Calculated properties

Formula; System; Functional; Remark; net growth per cycle (GPC) of Mo at 100 °C [atoms/nm²]; net growth per cycle (GPC) of Si at 100 °C [atoms/nm²]
thermal ALD of MoSi2 on Mo/Si-terminated tetragonal MoSi2(110) from MoF5, then SiH4, then H2; doses: 10 Pa for 2 s then 100 Pa for 10 s then 100 Pa for 10 s, with 5 s purges; a mean-field microkinetic model on optB88-vdW//rev-vdW-DF2 (worse than guessing on published processes); "this model missed its lab check; growth from the precursor alone may be false; some by-products' volatility is assumed; self-limited growth"; 4.2; 8.5